DFT results

Task: estimate the Boltzmann equation in r²SCAN result for tetragonal CuGaSnS4 (space group #82) (temperature: 300).
Answer: lattice thermal conductivity (κ_xx + κ_yy + κ_zz)/3 at 300 K in r2SCAN 8.9 W/(m·K), worst-direction phonon thermal conductivity k_ph at 300 K (Boltzmann transport, r2SCAN) 7.89 W/(m·K), κ_ph anisotropy ratio (max/min, 300 K, r2SCAN-BTE) 1.40, r2SCAN Boltzmann-equation mean phonon linewidth relative to frequency at 300 K 1.7 % and Wigner coherence term as a fraction of the total lattice thermal conductivity at 300 K (r2SCAN, Boltzmann transport) 1 %

Task: estimate the DFT-r2SCAN result for monoclinic ZnAsS3 (space group #12).
Answer: largest principal effective mass of holes 4.20 m0, vertical energy spacing from the valence band edge to the next band below 0.55 eV, closest approach in energy of the next band to the lowest conduction band in the vicinity of the CBM 0.26 eV, closest approach in energy of the top valence band to the next lower band around the VBM 0.24 eV and average in-plane hole effective mass (r2SCAN) 0.59 m0

Q: What does DFT-r2SCAN give for Sc2InC MAX phase?
A: The heat of formation is -0.68 eV/atom.

Q: What does PBEsol, harmonic give for orthorhombic RbCuSe (space group #63) (element: Cu)?
A: The lowest optical phonon frequency at Γ (PBEsol, negative if imaginary) is 16 cm⁻¹, the highest Γ-point phonon frequency without LO-TO splitting (PBEsol) is 319 cm⁻¹, the lowest cell-doubling zone-boundary phonon frequency from PBEsol (imaginary frequencies given as negative) is -11 cm⁻¹, the most negative imaginary-mode wavenumber calculated with the PBEsol functional (0 if none) is -11 cm⁻¹ and the upper edge of the PBEsol phonon spectrum is 324 cm⁻¹.

Q: What does PBEsol with the coupling to phonons give for tetragonal Na2PdH5 (space group #123)?
A: The electronic specific heat coefficient γ is 1.46 mJ/(mol K²).

Task: estimate the AMSET (r²SCAN's bands fitted to HSE06's, with spin-orbit coupling) result for ZnBe4S5 (space group P21).
Answer: AMSET thermopower at 300 K for 10¹⁹ cm⁻³ hole doping 318 μV/K, μ_h (AMSET, 300 K, second-best axis) 58 cm²/Vs, 1/τ_POP (holes, pure crystal, 300 K) 27.8 per ps and fraction of hole scattering due to polar phonons in the pure crystal at 300 K 84 %

Q: What does r²SCAN+rVV10 give for ThCBr (space group C2/m)?
A: The crystal density is 7.63 g/cm^3, the ΔE vs. competing phases is -85 meV atom⁻¹, the cohesion energy is 6.44 eV/atom and the total DOS at the Fermi energy is 0.38 per eV per atom.

Task: estimate the r²SCAN with independent particles and HSE06's gap result for monoclinic K3P4F3 (space group #10) (gap: HSE06, wavelength: 589, thickness: 500).
Answer: electronic contribution to the relative permittivity at the independent-particle level 5.56

Q: What does DFT-r2SCAN give for orthorhombic Nb3B3C (space group #63)?
A: The crystal density is 7.32 g/cm^3, the cohesion energy is 7.28 eV/atom and the total DOS at the Fermi energy is 0.22 per eV per atom.

Q: What does DFT-r2SCAN give for trigonal TlLaGeCl6 (space group #143)?
A: The high-frequency dielectric constant ε_∞ is 4.13.

Task: estimate the DFT-HSE06 result for trigonal Ca3Cu2Zn2P4 (space group #164).
Answer: calculated E_g (direct) 1.12 eV

Q: What does r²SCAN+rVV10 give for XeICl (space group P21/c)?
A: The heat of formation is -0.19 eV/atom.

Task: estimate the DFT-HSE06 result for triclinic MgMnBr5 (space group #1).
Answer: calculated E_g (direct) 1.33 eV

Task: estimate the DFT-PBEsol result for hexagonal Ti2SnB2 (space group #187).
Answer: volume per atom 12.6 A^3/atom

Task: estimate the DFT-r2SCAN result for cubic aluminium nitride (AlN) (space group #225).
Answer: magnetic moment per atom 0.00 Bohr magnetons per atom

Q: What does DFT-r2SCAN give for tetragonal CaTc2Si2 (space group #139)?
A: The heat of formation is -0.49 eV/atom.